MoWSiGe3 (Amm2), 1/1 superlattice
functional: DFT-PBEsol
shear sound speed (polycrystalline): 3.984 km/s
Debye temperature from elastic constants: 536.1 K

ZrPdPtSiGe (C222), 1/1 superlattice
functional: PET-OMAD-S (machine-learned potential)
E_form: -0.76 eV per atom

tetragonal yttrium dicarbide
functional: DFT-PBEsol
density of electronic states g(E) within roughly 0.4 eV on either side of the Fermi level: 0.253 states/eV per atom

Co2CuSn (Amm2)
functional: DFT-PBEsol
density of electronic states g(E) within roughly 0.4 eV on either side of the Fermi level: 1.171 states/eV per atom
spin polarisation of the electronic states near the Fermi level: -38.60 %
maximum local spin moment: 1.050 μB

TaTiNb4Mo6 (Cmmm), 1 + 1 superlattice
functional: OFR2
remark: doubtful: it includes the strain energy of another functional's geometry
E_form: -0.13 eV per atom

V3Ru (Cmcm)
functional: OFR2
density of electronic states g(E) within roughly 0.4 eV on either side of the Fermi level: 0.709 states/eV per atom

Po2Bi2S, nanosheet, 2L, parallel, top-layer Po over bottom-layer Bi
functional: HSE12
calculated Eg: 0.95 eV

NbPtSe3Te (P3m1)
functional: M11-L
density of electronic states g(E) within roughly 0.4 eV on either side of the Fermi level: 0.373 states/eV per atom

BaGaSnH (P3m1)
functional: DFT-PBEsol
calculated Eg: 0.29 eV

AgAu (Pm-3m), 1/1 superlattice
functional: rSCAN
mean atomic volume: 17.7 A^3/atom

SnGeSTe (R3m)
functional: TASK
calculated Eg: 0.78 eV

ZrTa2N (P4/nmm)
functional: BEEF-vdW
reflectance R at λ = 589 nm: 54.74 %
refractive index at 589 nm: 2.616
extinction coefficient κ (λ = 589 nm): 3.169
refractive index at 193 nm: 1.643
extinction coefficient κ (λ = 193 nm): 2.469

Cu2Al3 (P-3m1)
functional: DFT-HSE06
density of electronic states g(E) within roughly 0.4 eV on either side of the Fermi level: 0.213 states/eV per atom

FeCo2Si (Fm-3m)
functional: DFT-PBEsol
mean atomic volume: 10.7 A^3/atom

rutile vanadium dioxide (P4_2/mnm)
functional: AM05
remark: doubtful: it includes the strain energy of another functional's geometry
E_form: -2.44 eV per atom
observed: formation enthalpy -713 kJ/mol, or -2.46 eV/atom (tetragonal)

Ag2PbSe3 (Cmc2_1)
functional: AM05
remark: doubtful: it includes the strain energy of another functional's geometry
E_form: -0.09 eV per atom